Li2TaNbO6 (Fm-3m)
functional: RPBE
calculated band-gap energy: 2.00 eV

TaMoAs2Cl2 (P-6m2)
functional: WC
calculated band-gap energy: 0.00 eV